Task: estimate the r2SCAN+rVV10 result for CeGdSbI2 (space group P3m1).
Answer: net spin moment 0.00 μ_B/atom

Q: What does r²SCAN give for BaSrBiMgO6 (space group F-43m)?
A: The net spin moment is 0.10 μ_B/atom.

Q: What does r²SCAN give for CaLa4Mg5 (space group P4/mmm)?
A: The net spin moment is 0.01 μ_B/atom.

Task: estimate the r2SCAN+rVV10 result for AgCl2 (space group C2/m).
Answer: net spin moment 0.00 μ_B/atom

Q: What does r²SCAN give for VFeRu2 (space group P4/mmm)?
A: The net spin moment is 0.00 μ_B/atom.

Q: What does r2SCAN+U give for CeFe2F8 (space group Cm)?
A: The net spin moment is 0.00 μ_B/atom.

Q: What does r²SCAN give for Pu3As2N2 (space group C2/m)?
A: The net spin moment is 0.00 μ_B/atom.

Task: estimate the r2SCAN+U result for Pb7Fe7F34 (space group P-1).
Answer: net spin moment 0.12 μ_B/atom

Q: What does r²SCAN give for Mn3Fe2Si3 (space group P63/mcm)?
A: The net spin moment is 1.61 μ_B/atom.

Q: What does r2SCAN+rVV10 give for FeCH3PO3·H2O (space group P21)?
A: The net spin moment is 0.00 μ_B/atom.

Task: estimate the r2SCAN+U+rVV10 result for AuCrI4 (space group C2/c).
Answer: net spin moment 0.50 μ_B/atom

Task: estimate the r²SCAN result for Na2NbF6 (space group P4_2/mnm).
Answer: net spin moment 0.11 μ_B/atom

Task: estimate the r²SCAN result for BaTh2NpN5 (space group Immm).
Answer: net spin moment 0.00 μ_B/atom

Q: What does r2SCAN+rVV10 give for CeEuTe6 (space group Amm2)?
A: The net spin moment is 0.00 μ_B/atom.

Q: What does r2SCAN+rVV10 give for K3CePu2Se6 (space group C2/m)?
A: The net spin moment is 0.92 μ_B/atom.

Task: estimate the r2SCAN+rVV10 result for Na2TlCu2Cl6 (space group P-1).
Answer: net spin moment 0.09 μ_B/atom